crystal & symmetry & system & functional & remark & result \\
\hline
cobalt (Co) & P63/mmc & isolated [0001] nanowire with a diameter of 1.05 nm, made, 33-atom repeat unit & r2SCAN on rescaled PBEsol geometries & a lower magnetic state may have been missed & DOS at EF 0.752 states/(eV atom) \\
molybdenum (Mo) & Im-3m & freestanding 1.18 nm thick membrane with (111) surface orientation, made, 13-layer slab & RPBE on rescaled r2SCAN geometries & - & DOS at EF 0.710 states/(eV atom) \\
copper dialuminide (CuAl2) & I4/mcm & isolated [001] nanowire with a diameter of 0.83 nm, made, 18-atom Al12Cu6 repeat unit & r²SCAN & - & DOS at EF 0.325 states/(eV atom) \\
ruthenium aluminide (RuAl) & Pm-3m & carbon atoms inserted at random interstitial positions, c = 11.8/100 per lattice site & r2SCAN on PBEsol geometries & - & DOS at EF 0.31 states/(eV atom) \\
amorphous solid RhAl & - & amorphized by a melt-quench cycle & GGA-PBEsol & a learned potential made the glass & DOS at EF 0.45 states/(eV atom); energy above the Pm-3m crystal 0.366 eV/atom \\